Calculated properties

formula & space group & functional & result \\
\hline
triclinic ZrSr₂Si₃O₁₀ & P1̄, no. 2 & r2SCAN & magnetic moment 0.00 μB per atom \\
rhombohedral TlNaS₂O₆ & R3m, no. 160 & r2SCAN & density 3.88 g/cm³; energy above competing phases 42 meV/atom; cohesive energy 4.10 eV/atom \\
hexagonal lithium metagermanate (Li₂GeO₃) & P6₁, no. 169 & r2SCAN & formation energy -2.12 eV per atom \\
monoclinic divanadium pentoxide (V₂O₅) & C2/m, no. 12 & r2SCAN+rVV10 & Debye mean of the sound speeds 2.87 km/s; highest sound speed in any direction 8.64 km/s; lowest sound speed in any direction 1.97 km/s; acoustic impedance of a polycrystal 18.5 MRayl; least lattice thermal conductivity at 300 K by Cahill's model 1.02 W/(m K) \\
cubic zirconium oxide sulfide & - & G0W0 with spin-orbit coupling & calculated band gap 3.75 eV \\
trigonal AcLiSbH & P3m1, no. 156 & r2SCAN & electronic permittivity by r2SCAN 10.04 \\
trigonal Ni₂CeKP₂ & P3̄m1, no. 164 & PBEsol & resistivity at 300 K of a square wire 8 nm wide 28.6 μΩ cm \\
thallium indium sulfide-II & - & r2SCAN+rVV10 & density 6.69 g/cm³; energy above competing phases -41 meV/atom; cohesive energy 3.50 eV/atom \\
ScMnPd6 & Fm-3m & PBE & density 9.86 g/cm³; energy above competing phases 12 meV/atom; cohesive energy 4.31 eV/atom; states at Fermi level 0.78 per eV per atom \\
Na2NiRuAs2 & P-4m2 & r2SCAN & formation energy -0.43 eV per atom \\
BaPt & P63/mmc & r2SCAN & density 9.05 g/cm³; energy above competing phases -62 meV/atom; cohesive energy 4.75 eV/atom; states at Fermi level 0.25 per eV per atom \\
rhombohedral BiLiS₂ & R3̄m, no. 166 & r2SCAN, of the electrons alone, at long wavelengths & refractive index 2.943; birefringence 0.568 \\